Computed values

formula  space group  system  functional  K0 [GPa]
ordered MgPbP1.5As0.5  #5  in the Mg2Sn2P3As lattice  DFT (r2SCAN)  66
delafossite copper scandium oxide  #166  -  DFT (r2SCAN)  150
ordered HgS0.75Te0.125Se0.125  #6  -  Stillinger-Weber (force field)  62
ordered Cd0.25Hg0.75Se  #160  -  PET-MAD-S 1.6+D3(BJ) (machine-learned potential)  49
MgHg3S4  P-43m  -  DFT (PBEsol)  59
Pt7Al3  C2/m  -  MACE-MPA-0 (machine-learned potential)  211
ordered Hg0.2Zn0.8S0.4Se0.6  #160  -  Stillinger-Weber (force field)  72
PbSi5  #42  -  MACE-MPA-0 (machine-learned potential)  54
Na3SbO4  P-43n  -  MACE-MPA-0 (machine-learned potential)  46
MgHg2O3  #36  -  DFT (PBEsol)  101
Ag2PdO  #63  -  MACE-MPA-0 (machine-learned potential)  79
EuI3O9  #14  -  CHGNet 0.3.0 (machine-learned potential)  25
Sr3SnSe  Pm-3m  -  AM05  29
Ga2AlN2P  Imm2  -  MACE-MPA-0 (machine-learned potential)  108
Cr5Ta3  #123  -  MACE-MPA-0 (machine-learned potential)  234
Ga3ZnAu2  #224  -  MACE-MPA-0 (machine-learned potential)  71
ordered In0.5Ga0.5F3  #148  -  DFT (r2SCAN)  34
PtCo2La6  #162  in the La6Co2Ni lattice  DFT (PBEsol)  28
Ta6Nb2HfC6  #71  -  PET-MAD-S 1.6 (machine-learned potential)  213
InRu4Nb3  #166  -  hybrid DFT (HSE06)  245
Ti3N  #182  -  GFN1-xTB (tight binding)  185
Sn2BO3Br  #150  in the Pb2BO3Br lattice  DFT (r2SCAN)  27
In2GeS5  #1  -  PET-MAD-S 1.6 (machine-learned potential)  20
Sc5CN4  I4/m  -  PET-OMAD-S (machine-learned potential)  192
TaCrIr6  P4/mmm  -  SevenNet-l3i5 (machine-learned potential)  323
LiNbIrAl  P-42m  -  PET-OMat-S (machine-learned potential)  155
GaLi7  #2  -  DFT (r2SCAN)  19
SrMnIn3  Pm-3m  -  DFT (r2SCAN)  43
BaPbHgO2Cl2  Cm  on the lattice of BaPbHgO2Br2  DFT (r2SCAN)  20
Ti3Co2Ga3  P-62m  -  PET-OMat-S (machine-learned potential)  130
InSc7N8  R-3m  -  SevenNet-0 (machine-learned potential)  174
Fe2LaMgSb2  #164  -  PET-OMat-S (machine-learned potential)  78